First-principles data

Formula  System  Functional  Remark  Transition level ε(-1/+1) measured down from the CBM [eV]  Transition level ε(-1/+1) measured from the VBM [eV]
O-site N dopant in a-InGaZnO4 (270 K/ps quench)  O site with initial bond lengths O–Ga = 1.87 and 1.92 Å, O–In = 2.18 Å, O–Zn = 2.22 Å  HISS  a learned potential made the glass; not checked against measurements, and a related check on crystals missed; one site in one model; may include the glass's own relaxation  1.32  1.86